Calculated properties

Task: estimate the B2GP-PLYP-D3(BJ)//ωB97X-D3(BJ) result for the gas-phase dipolar dissociation e⁻ + W(CO)(NO) → W(NO)⁻ + CO⁺ + e⁻ (remark: not checked against measurements; spin-contaminated; a ground state's spin is unsure).
Answer: reaction threshold energy from thermochemistry at 0 K 14.10 eV

Task: estimate the B2GP-PLYP-D3(BJ)//ωB97X-D3(BJ) result for the gas-phase dissociative electron attachment e⁻ + Ti(O)H2 → TiH2⁻ + O (remark: not checked against measurements; a ground state's spin is unsure).
Answer: reaction threshold energy from thermochemistry at 0 K 6.71 eV

Q: What does CCSD(T)//ωB97X-D3(BJ) give for the gas-phase ion-pair formation e⁻ + GeMe → Ge⁺ + CH3⁻ + e⁻ (remark: not checked against measurements)?
A: The reaction threshold energy from thermochemistry at 0 K is 10.30 eV.

Q: What does PBE0-D3(BJ)//ωB97X-D3(BJ) give for the gas-phase dissociative ionization e⁻ + BCl2(SMe) → BCl(SMe)⁺ + Cl + 2 e⁻ (remark: not checked against measurements)?
A: The reaction threshold energy from thermochemistry at 0 K is 11.95 eV.

Task: estimate the B2GP-PLYP-D3(BJ)//ωB97X-D3(BJ) result for the gas-phase dissociative ionization e⁻ + GeHEt3 → GeEt3 + H⁺ + 2 e⁻ (remark: not checked against measurements).
Answer: reaction threshold energy from thermochemistry at 0 K 17.13 eV

Q: What does r²SCAN-D4//ωB97X-D3(BJ) give for the gas-phase dissociative ionization e⁻ + SnMe3(SiMe3) → SnMe2(SiMe3)⁺ + CH3 + 2 e⁻ (remark: not checked against measurements)?
A: The reaction threshold energy from thermochemistry at 0 K is 8.63 eV.

Task: estimate the ωB97M-V//ωB97X-D3(BJ) result for the gas-phase dissociative ionization e⁻ + BMeCl → BMe⁺ + Cl + 2 e⁻ (remark: not checked against measurements).
Answer: reaction threshold energy from thermochemistry at 0 K 12.78 eV

Task: estimate the B2GP-PLYP-D3(BJ)//ωB97X-D3(BJ) result for the InBr2(C2H4) + Br⁺ + 2e⁻ channel in the electron ionization of gas-phase InBr3(C2H4) (remark: not checked against measurements).
Answer: reaction threshold energy from thermochemistry at 0 K 14.97 eV

Task: estimate the B2GP-PLYP-D3(BJ)//ωB97X-D3(BJ) result for the gas-phase dissociative ionization e⁻ + SiH2(NiPr2) → SiH2⁺ + NiPr2 + 2 e⁻ (remark: not checked against measurements).
Answer: reaction threshold energy from thermochemistry at 0 K 11.90 eV

Task: estimate the PBE0-D3(BJ)//ωB97X-D3(BJ) result for the HfH2 + H⁺ + 2e⁻ channel in the electron ionization of gas-phase HfH3 (remark: not checked against measurements).
Answer: reaction threshold energy from thermochemistry at 0 K 16.75 eV

Q: What does ωB97M-V//ωB97X-D3(BJ) give for the electron-induced dipolar dissociation of gaseous VOF3 into O⁻ and VF3⁺ (remark: not checked against measurements; unsure, as CCSD(T) disagrees)?
A: The reaction threshold energy from thermochemistry at 0 K is 13.92 eV.

Q: What does CCSD(T)//ωB97X-D3(BJ) give for the gas-phase ion-pair formation e⁻ + Si(nPr)Cl2 → SiCl2⁻ + nPr⁺ (rearranged) + e⁻ (remark: not checked against measurements)?
A: The reaction threshold energy from thermochemistry at 0 K is 8.03 eV.

Task: estimate the CCSD(T)//ωB97X-D3(BJ) result for the gas-phase dissociative ionization e⁻ + GaHMe2 → GaHMe + CH3⁺ + 2 e⁻ (remark: not checked against measurements).
Answer: reaction threshold energy from thermochemistry at 0 K 13.06 eV

Q: What does CCSD(T)//ωB97X-D3(BJ) give for the gas-phase dissociative ionization e⁻ + SbCl2I → SbCl2⁺ + I + 2 e⁻ (remark: not checked against measurements)?
A: The reaction threshold energy from thermochemistry at 0 K is 10.37 eV.

Q: What does ωB97M-V//ωB97X-D3(BJ) give for the polar dissociation of an isolated NiCl(OH) molecule to NiCl⁺ and OH⁻ by electron impact (remark: not checked against measurements)?
A: The reaction threshold energy from thermochemistry at 0 K is 11.15 eV.

Q: What does r²SCAN-D4//ωB97X-D3(BJ) give for the gas-phase dissociative ionization e⁻ + Si(NMe2)3(OEt) → Si(NMe2)3⁺ + OEt + 2 e⁻ (remark: not checked against measurements; a structure keeps a stray imaginary mode)?
A: The reaction threshold energy from thermochemistry at 0 K is 9.79 eV.

Q: What does PBE0-D3(BJ)//ωB97X-D3(BJ) give for the loss of H⁻ from ReO2H on gas-phase electron attachment to leave neutral ReO2 (remark: not checked against measurements; a ground state's spin is unsure)?
A: The reaction threshold energy from thermochemistry at 0 K is 2.62 eV.

Q: What does ωB97M-V//ωB97X-D3(BJ) give for the electron-induced dipolar dissociation of gaseous SiHF2 into F⁻ and SiHF⁺ (remark: not checked against measurements)?
A: The reaction threshold energy from thermochemistry at 0 K is 11.15 eV.

Task: estimate the CCSD(T)//ωB97X-D3(BJ) result for the gas-phase ion-pair formation e⁻ + MoOF3 → MoOF2⁺ + F⁻ + e⁻ (remark: not checked against measurements; some of this molecule's thresholds have a large triples correction).
Answer: reaction threshold energy from thermochemistry at 0 K 10.80 eV

Task: estimate the CCSD(T)//ωB97X-D3(BJ) result for the gas-phase dissociative electron attachment e⁻ + C4H2 → CHCCC⁻ + H (parent molecule: butadiyne) (remark: not checked against measurements).
Answer: reaction threshold energy from thermochemistry at 0 K 2.10 eV

Task: estimate the B2GP-PLYP-D3(BJ)//ωB97X-D3(BJ) result for the gas-phase dissociative electron attachment e⁻ + MoCl5(OH) → MoCl5⁻ + OH (remark: not checked against measurements).
Answer: reaction threshold energy from thermochemistry at 0 K -1.80 eV

Task: estimate the r²SCAN-D4//ωB97X-D3(BJ) result for the gas-phase dissociative electron attachment e⁻ + WO2(NMe2) → WO2 + NMe2⁻ (remark: not checked against measurements).
Answer: reaction threshold energy from thermochemistry at 0 K 3.85 eV

Q: What does PBE0-D3(BJ)//ωB97X-D3(BJ) give for the gas-phase ion-pair formation e⁻ + SiH2(SMe2) → SiH2⁻ + Me2S⁺ + e⁻ (remark: not checked against measurements)?
A: The reaction threshold energy from thermochemistry at 0 K is 8.51 eV.

Task: estimate the PBE0-D3(BJ)//ωB97X-D3(BJ) result for the gas-phase dissociative electron attachment e⁻ + HfCl2(NMe2)2 → HfCl2(NMe2)⁻ + NMe2 (remark: not checked against measurements).
Answer: reaction threshold energy from thermochemistry at 0 K 3.29 eV

Task: estimate the r²SCAN-D4//ωB97X-D3(BJ) result for the polar dissociation of an isolated GeF(NH2) molecule to GeF⁺ and NH2⁻ by electron impact (remark: not checked against measurements).
Answer: reaction threshold energy from thermochemistry at 0 K 10.87 eV

Task: estimate the PBE0-D3(BJ)//ωB97X-D3(BJ) result for the gas-phase dissociative electron attachment e⁻ + GaBr3(OMe2) → GaBr2(OMe2)⁻ (as loosely held pieces) + Br (remark: not checked against measurements).
Answer: reaction threshold energy from thermochemistry at 0 K 1.13 eV

Task: estimate the ωB97M-V//ωB97X-D3(BJ) result for the gas-phase dissociative electron attachment e⁻ + MoMeCl3 → MoCl3⁻ + CH3 (remark: not checked against measurements).
Answer: reaction threshold energy from thermochemistry at 0 K -0.30 eV

Q: What does r²SCAN-D4//ωB97X-D3(BJ) give for dissociative electron capture by gaseous RuHCl to give RuCl⁻ and atomic hydrogen (remark: not checked against measurements; a ground state's spin is unsure)?
A: The reaction threshold energy from thermochemistry at 0 K is 1.06 eV.

Task: estimate the r²SCAN-D4//ωB97X-D3(BJ) result for H-atom loss on electron ionization of gaseous SiH2F (products: SiHF⁺ + H + 2 e⁻) (remark: not checked against measurements).
Answer: reaction threshold energy from thermochemistry at 0 K 11.94 eV

Q: What does CCSD(T)//ωB97X-D3(BJ) give for the gas-phase dissociative electron attachment e⁻ + AsH2Cl → AsH2⁻ + Cl (remark: not checked against measurements)?
A: The reaction threshold energy from thermochemistry at 0 K is 1.85 eV.

Q: What does ωB97M-V//ωB97X-D3(BJ) give for dissociative ionization of gaseous Rh(O2CH)2 by electron impact to give Rh(O2CH), rearranged O2CH⁺ and 2 outgoing electrons (remark: not checked against measurements)?
A: The reaction threshold energy from thermochemistry at 0 K is 11.39 eV.

Task: estimate the ωB97M-V//ωB97X-D3(BJ) result for the gas-phase dissociative ionization e⁻ + ZnCl(dmp) → Zn(dmp) + Cl⁺ + 2 e⁻ (dmp: 3-dimethylaminopropyl) (remark: not checked against measurements).
Answer: reaction threshold energy from thermochemistry at 0 K 17.94 eV